First-principles data

r²SCAN run on the Σ5 (001) twist grain boundary in diamond-cubic Ge finished: shortest Ge-Ge distance = 2.43 Å